DFT results

Task: estimate the DFT (r2SCAN) result for orthorhombic antipolar ZrO<sub>2</sub> (space group No. 61, Pbca) containing gadolinium on 6.25% of its cation sites and charge-balancing oxygen vacancies on 1.56% of its O sites (in-plane lattice fixed to the polar phase's (001) plane at +2% biaxial strain, most stable orientation of this phase, one Zr<sub>30</sub>Gd<sub>2</sub>O<sub>63</sub> special quasirandom structure) (remark: not checked against measurements).
Answer: energy difference from the polar Pca2_1 film, E − E<sub>film</sub>(Pca2_1) -11.6 meV per formula unit

Q: What does r2SCAN+rVV10//rev-vdW-DF2 give for Mo(110) with adsorbed Si(CH<sub>3</sub>)<sub>3</sub> (remark: the same calculation in rev-vdW-DF2 missed its lab check)?
A: The E<sub>f</sub> [CH<sub>4</sub>(g)/SiH<sub>4</sub>(g)/H<sub>2</sub>(g) reference] is -0.64 eV.

Task: estimate the optB88-vdW//r2SCAN+rVV10 result for the reaction O-H* + HfCpCl3 → O-Hf(C5H5)Cl2* + HCl (HfCpCl3 = trichloro(cyclopentadienyl)hafnium) on a-Al<sub>2</sub>O<sub>3</sub> (7.2 OH/nm²) (supercell area of 1.11 nm²) (remark: not checked against measurements; one patch of a glass that a learned potential made; other bonds change too; the slab has a lower form).
Answer: energy of the adsorbed products relative to the separated reactants -1.28 eV, overall reaction energy, separated reactants to separated products -0.74 eV and by-product desorption energy 0.54 eV

Task: estimate the DFT (r2SCAN) result for S substituting for Mo at the coincidence interface of tetragonal MoSi2(110) with bcc Ta(110) (substituting on the most open Mo site, one solute atom per 1.06 nm², matched at 3:7 surface cells, rotated by 24.7°, Ta strained by 1.4% and -3.1%) (remark: not checked against measurements; an idealized interface, with no sites tried inside the Ta; the solute relaxes over 1 Å off that site).
Answer: segregation energy E<sub>seg</sub> (zero: solute substituting in bulk MoSi<sub>2</sub>, negative: bound) -3.04 eV

Q: What does optB88-vdW//r2SCAN+rVV10 give for the reaction BuSH → SBu* + H* (by S-H scission; BuSH = butanethiol) on monoclinic ZrO<sub>2</sub>(-111), hydroxylated (4.5 bridging OH per nm²) (supercell area of 1.33 nm²) (remark: not checked against measurements)?
A: The reaction energy before product desorption, relative to the separated reactants, with the surface annealed is -1.29 eV.

Task: estimate the hybrid DFT (HSE06) result for a Br<sub>O</sub> center in m-hafnium dioxide (substitutional on Wyckoff letter e (multiplicity 4), CN(Hf) = 3, CN(O) = 1, overall mean neighbour distance 2.19 Å) (remark: this method missed its lab check on levels).
Answer: emission linewidth at room temperature for hole capture by the 0 charge state 0.60 eV

Task: estimate the HSE06 on r2SCAN geometries result for an O atom (bonded to 3 Ga; 2.90 Å from the defect) at an O vacancy holding one H (charge +1; as H on metal; the missing O was bonded to 1 In, 1 Ga and 2 Zn; nearest metals Zn at 1.8 Å, In at 2.2 Å, Zn at 2.3 Å, Zn at 3.0 Å and Ga at 3.1 Å) in a-InGaZnO<sub>4</sub> model prepared by cooling at 3 K/ps (remark: such values missed their lab check; a learned potential made the glass).
Answer: oxygen-17 quadrupolar coupling C_Q 5.18 MHz

Task: estimate the scalar-relativistic r2SCAN result for a neutral F atom interacting with a neutral Cs atom in vacuum (spin-polarized (unrestricted), lowest state found).
Answer: number of unpaired electrons (n<sub>α</sub> − n<sub>β</sub>) at r = 1.8 Å 0.00 and number of unpaired electrons (n<sub>α</sub> − n<sub>β</sub>) at r = 2 Å 0.00

Q: What does PBEsol on rescaled r2SCAN geometries give for an isolated 0.44 nm thick (0001) slab of hexagonal tantalum disilicide (space group P6<sub>2</sub>22) (2 monolayers, 300 K, transport along [10-10]) (remark: not checked against measurements)?
A: The ballistic conductance per unit width for a Fermi level shift of -0.2 eV is 3.85 G₀/nm, the ballistic conductance per unit width for a Fermi level shift of -0.1 eV is 4.38 G₀/nm, the ballistic conductance per unit width for a Fermi level shift of +0.1 eV is 4.35 G₀/nm and the ballistic conductance per unit width for a Fermi level shift of +0.2 eV is 3.57 G₀/nm.

Task: estimate the HSE06 ΔSCF on r2SCAN+rVV10 geometries result for a C atom (in C7H6O; bonded to 3 C) of reacted benzaldehyde (inserted into a surface Si-O bond) on dried amorphous SiO2, with strained, exposed Si and 1.4 free OH per nm² (coverage 0.69 per nm²) (remark: not checked against measurements; one small patch, and a learned potential made the glass; the surface is metastable, as it has a lower form; other products may be lower).
Answer: core-level C 1s binding-energy shift (relative to C bonded to 3 C in gaseous benzaldehyde) -0.84 eV

Q: What does DFT (r2SCAN) give for an In atom (bonded to 5 O; 3.25 Å from the defect) at interstitial H (charge +1; as a hydroxyl; nearest metals Zn at 2.2 Å, Zn at 2.6 Å, In at 2.6 Å, In at 2.7 Å and In at 2.8 Å) in amorphous In-Ga-Zn-O (In:Ga:Zn = 4:2:3) (remark: not checked against measurements; a learned potential made the glass; without the cell's charged background, about 0.2 eV higher per unit of positive charge; with the core hole its sign may differ)?
A: The In 1s binding energy shift in the initial-state approximation, relative to the In mean in the pristine film is 0.44 eV and the defect-induced initial-state shift in the In 1s binding energy of the same atom is -0.20 eV.

Q: What does LAK on r2SCAN geometries give for an O atom (bonded to 3 Ga; 3.16 Å from the defect) at an O vacancy holding two H (charge +2; as one H on metal and a hydroxyl; the missing O was bonded to 3 Ga; nearest metals Ga at 1.8 Å, Ga at 1.8 Å, Ga at 2.6 Å, Ga at 3.1 Å and Ga at 3.5 Å) in amorphous Ga<sub>2</sub>O<sub>3</sub> (remark: such values missed their lab check; a learned potential made the glass)?
A: The oxygen-17 quadrupolar coupling C_Q is 6.49 MHz.

Task: estimate the optB88-vdW//rev-vdW-DF2 result for the loss of one Br atom from adsorbed Ti(NH<sub>3</sub>)Br<sub>3</sub> to the N/Ti-terminated TiN(100) surface, leaving Ti(NH<sub>3</sub>)Br<sub>2</sub>* and Br* (remark: this method puts whole depositions too far uphill).
Answer: energy of reaction with all species adsorbed separately 0.67 eV

Q: What does r2SCAN-D4//ωB97X-D3(BJ) give for the gas-phase dissociative ionization e⁻ + CoCp(CO)2 → Co(CO)2⁺ + Cp + 2 e⁻ (remark: not checked against measurements)?
A: The thermodynamic threshold energy at 0 K is 11.12 eV.

Task: estimate the r2SCAN+rVV10 result for the reaction [CHO2]* + MoO2Cl2 → Cl* + [CHO2]MoO2Cl at a full inhibitor layer of HCOOH (bound by HCOOH + NH2* → CHO2* + NH3; 4.3 per nm²), less one molecule per cell, on NH<sub>2</sub>/NH-terminated amorphous Si<sub>3</sub>N<sub>4</sub> (4.3 NH<sub>2</sub>/nm², 4.3 NH/nm²) (supercell area of 1.16 nm²) (remark: not checked against measurements; its edge-sharing tetrahedra may be unusually reactive; one patch of a glass that a learned potential made; the slab has a lower form).
Answer: energy of the adsorbed products relative to the separated reactants -0.14 eV

Q: What does r2SCAN+rVV10 give for (Mg, Mo)-codoped t-ZrO<sub>2</sub> (P42/nmc) with dopants on 3.12% and 3.12% of cation sites, respectively (fully relaxed Zr<sub>30</sub>MgMoO<sub>64</sub> supercell, one special quasi-random structure)?
A: The ECN of Mg is 5.8, the mean Mg bond length is 2.137 Å, the ECN of Zr is 6.6, the mean Zr bond length is 2.151 Å, the ECN of Mo is 4.0 and the mean Mo bond length is 1.800 Å.

Task: estimate the transition-state theory on r2SCAN+rVV10 result for a single Ir adatom on Ag(111) (remark: this method missed its lab check on barriers; only a scale, as the barrier is under 3 kT).
Answer: hopping rate per path in the easiest direction at 25 °C 4.1e+11 s⁻¹, hopping rate per path in the easiest direction at 100 °C 5.3e+11 s⁻¹, hopping rate per path in the easiest direction at 250 °C 7.3e+11 s⁻¹ and hopping rate per path in the easiest direction at 400 °C 8.7e+11 s⁻¹

Task: estimate the RPBE ΔSCF on r2SCAN+rVV10 geometries result for a C atom (bonded to 3 H and C; one of 2 alike) of gaseous bis(ethylcyclopentadienyl)magnesium (Mg(EtCp)2) (isolated molecule) (remark: its lab check passed, but lacked some of these elements).
Answer: C 1s binding energy (referenced to the vacuum level, calibrated to one measured line) 290.22 eV and E<sub>B</sub>(C 1s) − E<sub>B</sub>(C 1s of C bonded to 4 H in gas-phase CH<sub>4</sub>) -0.62 eV

Q: What does DFT (r2SCAN) give for HfOsSi (space group P-62m) (remark: not checked against measurements; the lattice has imaginary phonons at 295 K in one or more functionals)?
A: The ballistic conductance per unit area across the (0001) plane is 0.811 ×10¹⁵ S/m², the ballistic conductance per unit area across the (10-10) plane is 0.265 ×10¹⁵ S/m², the ballistic conductance per unit area across the (11-20) plane is 0.263 ×10¹⁵ S/m², the ballistic conductance per unit area across the (10-11) plane is 0.710 ×10¹⁵ S/m² and the orientation-averaged ballistic conductance per unit area is 0.511 ×10¹⁵ S/m².

Q: What does r2SCAN with HSE06 band edges + a hydrogenic model with r2SCAN's band mass give for a C<sub>Zn</sub> center in B4 zinc monoxide (optimal growth conditions for doping, C at 0 eV and Zn at -0.99 eV on a chemical-potential scale where the pure elements are 0) (remark: not checked against measurements)?
A: The defect formation energy at the valence band maximum (q = +1) is 1.30 eV and the defect formation energy at the valence band maximum (q = 0) is 3.81 eV.

Q: What does LAK ΔSCF on r2SCAN geometries give for an O atom (neighbours Ga at 1.87 Å (which has 4 O), Zn at 2.02 Å (4 O), Zn at 2.08 Å (4 O), Zn at 2.31 Å (4 O); 2.75 Å from the defect) at an O vacancy holding one H (charge +1; as H on metal; the missing O was bonded to 2 Ga and 1 Zn; nearest metals Zn at 1.9 Å, Ga at 1.9 Å, Ga at 1.9 Å, Ga at 3.2 Å and Ga at 3.4 Å) in amorphous In-Ga-Zn-O (In:Ga:Zn = 1:1:4) (remark: not checked against measurements; a learned potential made the glass; without the cell's charged background, about 0.2 eV higher per unit of positive charge)?
A: The O 1s core-level shift (CLS) from the mean O binding energy in the pristine film is 0.29 eV.

Task: estimate the a mean-field microkinetic model on optB88-vdW//rev-vdW-DF2 (worse than guessing on published processes) result for thermal ALD Ru (substrate: Ru(0001), precursor: Ru(EtCp)2, first reactant: O<sub>2</sub>, second reactant: NH<sub>3</sub>) (doses: 10 Pa for 2 s then 100 Pa for 10 s then 100 Pa for 10 s, with 5 s purges) (remark: this model missed its lab check; the model has no sink for the precursor's carbon, so any that stays limits growth; no growth of Ru, with solid RuO2 favoured; that may be false, as this functional puts deposition too far uphill).
Answer: net growth per cycle of ruthenium at a deposition temperature of 100 °C 0.00 atoms/nm² and net growth per cycle of ruthenium at a deposition temperature of 200 °C 0.00 atoms/nm²

Q: What does r2SCAN+rVV10//PBE0-D3(BJ) give for the gas-phase reaction Al(CH3CH(CH2)CH3)2(acac) → Al(CH3CH(CH2)CH3)(acac)(CH3) + CH3CHCH2 (acac: acetylacetonate) (remark: not checked against measurements)?
A: The ΔH_298K of reaction is 81.3 kJ/mol.

Task: estimate the r2SCAN + transition-state theory with an assumed prefactor result for the zirconium adatom on the aluminum/zirconium-terminated (100) face of L1_2-ordered Al<sub>3</sub>Zr (without reconstruction, thermodynamically most stable termination) (remark: this method missed its lab check on pure metals' adatoms; may include the magnetism of the slab's underside; no saddle was resolved above the path's highest minimum; the saddle point is unconfirmed; uses lower magnetic states in which it wasn't relaxed).
Answer: log10[D<sub>defect</sub> (cm²/s)] at T = 300 °C -7.0, decimal logarithm of the thickness-weighted surface mass diffusivity δD in cm³/s at 100 °C in the stoichiometric crystal -54.9, decimal logarithm of the thickness-weighted surface mass diffusivity δD in cm³/s at 300 °C in the stoichiometric crystal -39.0 and decimal logarithm of the thickness-weighted surface mass diffusivity δD in cm³/s at 400 °C in the stoichiometric crystal -34.5